First-principles data

Calculations on electrons in Sr3Ca2Si2N6 (space group C2/c) with HSE06+SOC yield a 900 K Seebeck coefficient when doped to 1e+18 carriers per cubic centimeter of -533 uV/K, a 900 K Seebeck coefficient when doped to 1e+19 carriers per cubic centimeter of -337 uV/K and a 900 K Seebeck coefficient when doped to 1e+20 carriers per cubic centimeter of -155 uV/K.